Calculated properties

CdxMg1−xS (x = 0.25)/ZnSe1−xTex (x = 0.25) heterojunction (substrate: ZnSe(001))
functional: HSE06 + spin-orbit coupling
conduction band offset of the second layer with respect to the first layer: -0.018 eV
valence band offset of the first layer with respect to the second layer: -1.754 eV
calculated band gap E_g of the first layer: 3.704 eV
calculated band gap E_g of the second layer: 1.931 eV

NdHg(100) (Pm-3m)/Bi2Al4O9(010) (Pbam) interface
functional: r²SCAN+rVV10
shortest film–substrate distance: 2.21 angstrom
interface dipole: 0.57 eV

LuMg(110) (Pm-3m)/BaMg2Sb2(0001) (P-3m1) interface
functional: r²SCAN+rVV10
remark: this method failed a lab check: work of separation
interface separation energy: 1.18 J/m²

film of MgGeP2(001) (I-42d) on InGaP2(001) (P-4m2) [zincblende (100)]
functional: r²SCAN+rVV10 with dielectric-dependent hybrid r²SCAN band edges
remark: not checked against measurements
valence band offset of the film with respect to the substrate: -0.34 eV
conduction band offset of the film with respect to the substrate: 0.03 eV